DFT-r2SCAN predicts that MgGeN2 (magnesium germanium nitride) (P3m1) (remark: doubtful) has an orientationally averaged effective hole mass (harmonic average) of 0.633 m₀.

DFT-r2SCAN predicts that Ba4N2FCl (R-3m) has an atomic volume of 25 Å³ per atom.